First-principles data

- Ga₃LiAs₂Se₂ (space group P-4m2): r²SCAN+rVV10 compression modulus 55 GPa
- Nb₂CN (space group R-3m): r²SCAN mean atomic volume 11.1 Å3/atom
- potassium cobalt oxide (KCoO₂) (space group I-42d): r²SCAN+U+rVV10 formation energy -1.40 eV per atom
- magnesium vanadium oxide (Mg₃VO₄) (space group Pm-3m), temperature: 300: Boltzmann equation in PET-OMat, on a structure that the potential relaxed and DFT didn't mean frequency-normalised phonon linewidth at 300 K from MLIP-based Boltzmann transport 1.05 %, relative coherence contribution to the lattice thermal conductivity at 300 K (BTE, machine-learned potential) 2.06 %, 4ph share of the total scattering rate of heat-carrying phonons at 300 K (phonon BTE with an ML potential) 9.8 %, MLIP-BTE mean free path Λ_50 at 50% thermal conductivity accumulation at 300 K 45.7 nm
- zinc titanium oxide (Zn₂Ti₃O₈) (space group P31c): r²SCANh (remark: without LO-TO splitting) highest optical phonon frequency at Γ 763 cm-1
- Be₂PoSe(110) surface (space group I-42d): r²SCAN specific surface energy 0.40 J m-2
- ordered Ta₀.₂₅Nb₀.₇₅S₂ (space group P-6m2): vdW-DF-cx calculated VBM–CBM gap 0.00 eV
- ordered MoSe₁.₅S₀.₅ (space group P-6m2): HSE06 calculated VBM–CBM gap 0.73 eV